conversion of adsorbed MoO(CH3)Cl3 and adsorbed hydrogen into adsorbed MoOCl3 and adsorbed CH4 on Mo(110) by harmonic transition-state theory on rev-vdW-DF2 (remark: this method missed its lab check on barriers; only an estimate, as no saddle converged; a reactant or product has no intact minimum) -> log10 of the backward rate constant in site⁻¹ s⁻¹ at 300 °C and unit coverages 1.5